r²SCAN+rVV10 gives Cd2HgZnTe4 [P3m1] (remark: doubtful: it includes the strain energy of another functional's geometry) an E_f of -0.40 eV/atom.